First-principles data

Crystal  Case  Functional  Remark  Free-surface segregation energy, ΔE_seg^FS, relative to substitutional solute in bulk W, for the lowest-energy site on either fracture surface (negative = segregation favored) [eV]
Cl at the Σ11 (113)[1-10] symmetric tilt grain boundary in bcc W  one solute atom per 1.00 nm²  r²SCAN  not checked against measurements  -7.96